Computed values

Crystal, Symmetry, Theory, Longitudinal speed of sound in a polycrystal [km/s], Transverse speed of sound in a polycrystal [km/s], Elastic Debye temperature [K]
K2WO4 (dipotassium tungstate), Fd-3m, PET-MAD-S 1.6 (machine-learned potential), 4.120, 2.288, 292.0